Calculated properties

crystal  symmetry  system  functional  ground-state Bader charge of Ge [e]  shift in the QTAIM atomic charge of Ge from its value in the defect-free crystal [e]
diamond-cubic Ge  Fd-3m  Al on Ge's site next to interstitial H, at the measured lattice, charge 0, atom: Ge with 1 H at 1.59 Å and 3 Ge at 2.43 to 2.44 Å, 1.6 Å from the defect  DFT (r2SCAN)  0.23  0.23